Simulation summary

Calculations on gaseous TaEtCl4 (name: tetrachloro(ethyl)tantalum) with binary-encounter-Bethe (BEB) theory on G0W0 levels//ωB97X-D3(BJ) (remark: not checked against measurements) yield a total electron impact ionisation cross-section at 100 eV of 23.2 Å², a total electron impact ionisation cross-section at 200 eV of 17.9 Å², a total electron impact ionisation cross-section at 500 eV of 10.3 Å² and a total electron impact ionisation cross-section at 1000 eV of 6.20 Å².
With binary-encounter-Bethe (BEB) theory on G0W0 levels//ωB97X-D3(BJ), we obtain for gaseous SiMe3(O2CH) (name: (formato)trimethylsilane) (remark: not checked against measurements) a total electron impact ionisation cross-section at 100 eV of 17.2 Å², a total electron impact ionisation cross-section at 200 eV of 13.8 Å², a total electron impact ionisation cross-section at 500 eV of 8.21 Å² and a total electron impact ionisation cross-section at 1000 eV of 4.99 Å².
Calculations on gaseous GaOCl (name: chlorooxogallium) with binary-encounter-Bethe (BEB) theory on G0W0 levels//ωB97X-D3(BJ) (remark: not checked against measurements) yield a total electron impact ionisation cross-section at 100 eV of 7.77 Å², a total electron impact ionisation cross-section at 200 eV of 6.50 Å², a total electron impact ionisation cross-section at 500 eV of 4.11 Å² and a total electron impact ionisation cross-section at 1000 eV of 2.61 Å².
Calculations on gaseous VO2(OH) (name: hydroxodioxovanadium) with binary-encounter-Bethe (BEB) theory on G0W0 levels//ωB97X-D3(BJ) (remark: not checked against measurements) yield a total electron impact ionisation cross-section at 100 eV of 8.59 Å², a total electron impact ionisation cross-section at 200 eV of 7.51 Å², a total electron impact ionisation cross-section at 500 eV of 4.78 Å² and a total electron impact ionisation cross-section at 1000 eV of 3.00 Å².